Simulation summary

| Crystal | Space group | System | Method | Remark | Result |
|---|---|---|---|---|---|
| free-standing (010)-oriented film of polar orthorhombic HfO2 (Pmn21, 4 cation layers thick) | - | indexed on a 3.4 × 5.1 × 3.8 Å cell, bare | HSE06 on r2SCAN+rVV10 geometries | not checked against measurements; the k-mesh can miss a band edge | ionisation energy (mean of both faces) 8.99 eV; electron affinity (mean of both faces) 3.05 eV; theoretical band gap (counting any surface states) 5.9 eV |
| Si (silicon) | Fd-3m, no. 227 | (100) cleavage, cut between atomic planes 1.36 Å apart | r2SCAN | - | traction (at a rigid opening of 0.15 Å) 13.5 GPa; traction (at a rigid opening of 0.3 Å) 24.2 GPa; traction (at a rigid opening of 0.45 Å) 31.7 GPa; traction (at a rigid opening of 0.6 Å) 34.0 GPa; traction (at a rigid opening of 0.8 Å) 31.2 GPa; traction (at a rigid opening of 1.05 Å) 26.8 GPa |
| zinc-blende gallium arsenide | F-43m, no. 216 | B-vacancy pair (B_Ga–V_Ga), charge -3, Cs symmetry, local vibrational mode: the 3rd highest of 3 | r2SCAN | - | harmonic wavenumber 449 cm-1; harmonic wavenumber (64-site cell, one k-point) 440 cm-1; harmonic wavenumber (¹⁰B in place of ¹¹B at the defect's B) 470 cm-1 |
| Ir(111), with a quarter layer of O in fcc hollows (2×2) | - | surface Ir atom (bonded to 9 Ir, and to Cl of the adsorbate; 1.2 Å below the adsorbate-free surface's top heavy atom; one of 2 alike) beside intact adsorbed WCl5, coverage 0.98 per nm² | RPBE ΔSCF on r2SCAN+rVV10 geometries | its lab check passed, but had no case like this; a bond of the surface opens | core-level Ir 4f7/2 binding energy (from the Fermi level, calibrated to one measured line) 60.46 eV; core-level Ir 4f7/2 binding-energy shift (relative to the substrate's own line) -0.34 eV |
| a-InGaZnO4 at a low density of 4.75 g/cm³ | - | Zn atom (neighbours O at 1.89, 1.93, 2.03 and 2.04 Å; nearest metal In at 2.90 Å; 4.15 Å from the defect) at interstitial H (charge 0; as H on metal; nearest metals In at 2.3 Å, In at 2.5 Å, In at 2.6 Å, Ga at 2.7 Å and In at 2.8 Å) | r2SCAN | a learned potential made the glass; the structure isn't a minimum in HSE06; this form is never the stable one in HSE06 | net s spin on the atom (in its PAW sphere) 0.004 electrons; net p spin on the atom (in its PAW sphere) 0.007 electrons; net d spin on the atom (in its PAW sphere) 0.004 electrons |
| gas-phase dissociative ionization e⁻ + AlH(NEtMe2) → Al(NEtMe2) + H⁺ + 2 e⁻ | - | - | PBE0-D3(BJ)//ωB97X-D3(BJ) | not checked against measurements | thermochemical threshold energy at 0 K 16.55 eV |
| amorphous Al2O3 surface with OH at an areal density of 7.2 nm⁻² | - | surface O atom (bonded to 3 Al; accepting an H bond from O; 2.9 Å below the adsorbate-free surface's top heavy atom) beside intact adsorbed pyrrole, coverage 0.90 per nm² | r2SCAN ΔSCF on r2SCAN+rVV10 geometries | one small patch, and a learned potential made the glass; the surface is metastable, as it has a lower form; a bond of the surface opens | core-level O 1s binding energy (from the vacuum level of the adsorbate-free surface, calibrated to one measured line) 535.94 eV; core-level O 1s binding-energy shift (relative to the substrate's own line) -0.09 eV; initial-state part of the O 1s shift (relative to the substrate's own line) -0.19 eV; final-state (screening) part of the O 1s shift (relative to the substrate's own line) 0.10 eV |
| transition state in the aqueous cleavage of the Ti-N bond of Ti(NH2)3-NHTi(NH2)3 (a cluster model of a nitrogen-rich nitride of Ti) by HO2⁻ (keeping its O-O bond) | - | 3 further explicit waters, etchant at 1 mol/L, direct path with no adduct; at this point: Ti-O forms and Ti-N breaks | ωB97M-V/SMD//B3LYP-D4 | - | Ti-N Wiberg bond order (bond to the leaving group) 0.14; intrinsic atomic orbital charge on the central Ti 1.28 e; intrinsic atomic orbital charge on the leaving N -1.00 e; Ti-O Wiberg bond order (forming bond) 0.56 |
| FeSi-type RuSi | P213 | interstitial H, in the growth that favours it most, with chemical potentials relative to the elements of -0.71 eV for H | r2SCAN with HSE06 band edges + a hydrogenic model with r2SCAN's band mass | an unsure finite-size correction; not checked against measurements | formation energy with Fermi level at valence band top (charge 0) 1.81 eV |
| short-circuited metal-insulator-metal stack (metal: Ag(110), insulator: wurtzite AlN(0001)) | - | 8 cation planes thick, fcc Ag strained to fit the film, abrupt single-domain model | r2SCAN+rVV10 | not checked against measurements; the electrode is strained by up to 7.0%; an electrode reconstructed | out-of-plane polarization in the film's middle as a share of the bulk's 97 % |
| clean Ru(0001) | - | reaction Ru(dmbd)(CO)3 → C9H9O3Ru* + H* (by C-H scission; Ru(dmbd)(CO)3 = tricarbonyl(2,3-dimethylbutadiene)ruthenium) at a full inhibitor layer of acetylacetone (enol) (bound by Hacac → C5H7O2* + ½ H2; 2.5 per nm²), less one molecule per cell,, 1.57 nm² cell | rev-vdW-DF2//r2SCAN+rVV10 | not checked against measurements; the inhibitors move aside, over an unknown barrier | transition-state energy (relative to the separated reactants) -0.34 eV; activation barrier (from the adsorbed state) 0.34 eV; shift of the transition-state energy by the inhibitor (inhibited less uninhibited surface, each at its best site) 2.84 eV; reaction energy (from the separated reactants to the adsorbed products) -1.08 eV |
| α-ThSi2-type lanthanum disilicide | - | - | r2SCAN with spin–orbit coupling | not checked against measurements | product ρλ of resistivity and mean free path (constant mean free path, along a) 13.9 ×10⁻¹⁶ Ω m²; product ρλ of resistivity and mean free path (constant mean free path, along c) 15.4 ×10⁻¹⁶ Ω m²; product ρλ of resistivity and mean free path (constant mean free path, averaged over directions) 14.4 ×10⁻¹⁶ Ω m² |